DFT results

tetragonal CaMg4Au5 in P4/mmm, tetragonal; r2SCAN; ρλ product along the least favorable axis: 15.3 ×10⁻¹⁶ Ω m²
tetragonal YCo4As2 in P42/mnm, tetragonal; r2SCAN; ρλ product along the least favorable axis: 30.5 ×10⁻¹⁶ Ω m²; spin polarization P of the electric current: 58 %
tetragonal Pd9Zn2Bi in P4/mmm, tetragonal; r2SCAN; ρλ product along the least favorable axis: 15.2 ×10⁻¹⁶ Ω m²
Y2ScRhGa3Sn2 in Amm2; r2SCAN; ρλ product along the least favorable axis: 30.6 ×10⁻¹⁶ Ω m²
tetragonal Ni3Ge in I4/mmm, tetragonal; r2SCAN; ρλ product along the least favorable axis: 12.0 ×10⁻¹⁶ Ω m²
orthorhombic AuAs3 in Pmm2, orthorhombic; r2SCAN; ρλ product along the least favorable axis: 14.1 ×10⁻¹⁶ Ω m²
orthorhombic CaCuZn3 in Cmcm, orthorhombic; r2SCAN; ρλ product along the least favorable axis: 13.0 ×10⁻¹⁶ Ω m²
tetragonal Sr2Mg4Ga3Al in P-4m2, tetragonal; r2SCAN; ρλ product along the least favorable axis: 28.1 ×10⁻¹⁶ Ω m²
NiInHfTe3 in P21/m; r²SCAN+rVV10; ρλ product along the least favorable axis: 102 ×10⁻¹⁶ Ω m²
Zr3Mn2Ag in P4/mmm; r2SCAN; ρλ product along the least favorable axis: 15.1 ×10⁻¹⁶ Ω m²; spin polarization P of the electric current: 29 %
monoclinic V3Zn4 in P21/m, monoclinic; r2SCAN; ρλ product along the least favorable axis: 35.9 ×10⁻¹⁶ Ω m²; spin polarization P of the electric current: 8 %
tetragonal YBi2 in I4/mcm, tetragonal; r²SCAN+rVV10; ρλ product along the least favorable axis: 388 ×10⁻¹⁶ Ω m²